First-principles data

compound; case; method; remark; E(adsorbed products) − E(separated reactants) [eV]; reaction energy to the fully separated products, referenced to the separated reactants [eV]; by-product desorption energy [eV]
wurtzite CoO(0001) with 5.7 bridging OH per nm² (a model of cobalt's native oxide); reaction O-H* + Mo(NtBu)2(NMe2)2 → O-Mo(NtBu)2(NMe2)* + HNMe2 (Mo(NtBu)2(NMe2)2 = bis(tert-butylimido)bis(dimethylamido)molybdenum), 1.40 nm² cell; r²SCAN+rVV10; not checked against measurements; -2.53; -1.60; 0.93